Computed values

According to r²SCAN+rVV10, the etch step (*Ge)2(*GeCl)GeCl + F(g) → (*Ge)2GeClF + *GeCl• (F• breaking the Ge-Ge dimer bond) on Ge(100)-(2×1), with one Cl on each dimer atom (1.28 nm² cell) has a new Ge–F bond length in the product of 1.76 angstrom.